Computed values

[Ta(HPO4)(OH)3(H2O)2] in aqueous solution, distorted octahedral, singlet, ligand bound by 1 phosphoryl O, protonated at phosphoryl O; ligand, in any protonation state: phosphate / B3LYP-D4/C-PCM with no outer waters / O–H bond length of the H with the most positive partial charge: 0.971 Å / zero-point energy (ZPE): 303.7 kJ/mol / CN of Ta: 6
aqueous [Zn(C2H3N3)(H2O)5]²⁺, octahedral, singlet, ligand bound by 1 ring N, protonated at ring N; ligand, in any protonation state: 1,2,3-triazole / B3LYP-D4/C-PCM with no outer waters / O–H bond length of the H with the most positive partial charge: 0.971 Å / zero-point energy (ZPE): 483.1 kJ/mol / CN of Zn: 6
[AlF(OH)(H2O)4]⁺(aq), six-coordinate octahedral, total spin 0 / B3LYP-D4/C-PCM with no outer waters / O–H bond length of the H with the most positive partial charge: 0.972 Å / zero-point energy (ZPE): 304.1 kJ/mol / CN of Al: 6
[RuO(HO2)(O2)(OH)(H2O)] in aqueous solution, trigonal bipyramidal, triplet, ligand bound by 2 O, protonated at O; ligand, in any protonation state: peroxide / B3LYP-D4/C-PCM with no outer waters (remark: a ligand is largely a radical, so the oxidation state is only formal) / O–H bond length of the H with the most positive partial charge: 0.974 Å / zero-point energy (ZPE): 171.7 kJ/mol / CN of Ru: 5
[Ni(CHN4)(H2O)5]⁺(aq), octahedral, triplet, ligand bound by 1 ring N; ligand, in any protonation state: tetrazolate / B3LYP-D4/C-PCM with no outer waters / O–H bond length of the H with the most positive partial charge: 0.971 Å / zero-point energy (ZPE): 423.0 kJ/mol / CN of Ni: 6
[Zn(C2H3O2)(H2O)5]⁺(aq), octahedral, singlet, ligand bound by 1 carboxyl O; ligand, in any protonation state: acetate / B3LYP-D4/C-PCM with no outer waters / O–H bond length of the H with the most positive partial charge: 0.971 Å / zero-point energy (ZPE): 452.1 kJ/mol / CN of Zn: 6
[Zn(CH2N5)(OH)(H2O)2] in aqueous solution, distorted tetrahedral, singlet, ligand bound by 1 ring N; ligand, in any protonation state: 5-aminotetrazolate / B3LYP-D4/C-PCM with no outer waters / O–H bond length of the H with the most positive partial charge: 0.972 Å / zero-point energy (ZPE): 301.4 kJ/mol / CN of Zn: 4
[La(H2PO4)(H2O)8]²⁺(aq), tricapped trigonal prismatic, singlet, ligand bound by 1 phosphoryl O, protonated at phosphoryl O ×2; ligand, in any protonation state: phosphate / B3LYP-D4/C-PCM with no outer waters / O–H bond length of the H with the most positive partial charge: 0.973 Å / zero-point energy (ZPE): 601.6 kJ/mol / CN of La: 9
aqueous [Si(C2H4NO2)2(OH)4]²⁻ ion, octahedral, singlet, ligand bound by 2 amine N; ligand, in any protonation state: glycinate / B3LYP-D4/C-PCM with no outer waters / O–H bond length of the H with the most positive partial charge: 0.965 Å / zero-point energy (ZPE): 520.8 kJ/mol / CN of Si: 6
[WO2(C3H2O4)(OH)(H2O)]- (solvent: water), distorted octahedral, singlet, ligand bound by 2 carboxyl O; ligand, in any protonation state: malonate / B3LYP-D4/C-PCM with no outer waters / O–H bond length of the H with the most positive partial charge: 0.971 Å / zero-point energy (ZPE): 258.5 kJ/mol / CN of W: 6
[FeF2(OH)(H2O)3] in aqueous solution, distorted octahedral, sextet / B3LYP-D4/C-PCM with no outer waters / O–H bond length of the H with the most positive partial charge: 0.972 Å / zero-point energy (ZPE): 234.1 kJ/mol / CN of Fe: 6
[Au(C6H4N3)(H2O)] in aqueous solution, linear, singlet, ligand bound by 1 ring N; ligand, in any protonation state: benzotriazole / B3LYP-D4/C-PCM with no outer waters / O–H bond length of the H with the most positive partial charge: 0.974 Å / zero-point energy (ZPE): 315.9 kJ/mol / CN of Au: 2
[NbO(O2)(OH)(H2O)3] in aqueous solution, distorted pentagonal bipyramidal, singlet, ligand bound by 2 O; ligand, in any protonation state: peroxide / B3LYP-D4/C-PCM with no outer waters / O–H bond length of the H with the most positive partial charge: 0.972 Å / zero-point energy (ZPE): 248.7 kJ/mol / CN of Nb: 7
[Mn(C3H4N2)(OH)(H2O)4]⁺(aq), distorted octahedral, sextet, ligand bound by 1 ring N, protonated at ring N; ligand, in any protonation state: imidazole / B3LYP-D4/C-PCM with no outer waters / O–H bond length of the H with the most positive partial charge: 0.971 Å / zero-point energy (ZPE): 471.6 kJ/mol / CN of Mn: 6
[Sc(H2PO4)(H2O)5]²⁺(aq), octahedral, singlet, ligand bound by 1 phosphoryl O, protonated at phosphoryl O ×2; ligand, in any protonation state: phosphate / B3LYP-D4/C-PCM with no outer waters / O–H bond length of the H with the most positive partial charge: 0.972 Å / zero-point energy (ZPE): 416.3 kJ/mol / CN of Sc: 6